| Compound | Space group | Theory | Remark | Energy of mixing from Fe4Pd5 and Fe4Pt5 in the I4/mmm structure [meV/atom] |
|---|---|---|---|---|
| Fe4Pd2Pt3 | Fmm2 | MACE-MPA-0 (machine-learned potential) | doubtful: the cell and its end members may not have kept one structure | -2.765 |
| Fe4PdPt4 | I4/mmm | HISS | doubtful: it includes the strain energy of another functional's geometry | 4.665 |